Q: What does GW (G₀W₀@r2SCAN) give for Cd2TeI2 (I-4m2) (start: r²SCAN)?
A: The computed E_g is 2.96 eV.